Simulation summary

WPd2 in Immm, neutral Pd vacancy, 27-atom cell, Pd-rich by HSE06 hybrid DFT (remark: doubtful: it includes the strain energy of another functional's geometry) => formation energy 2.9 eV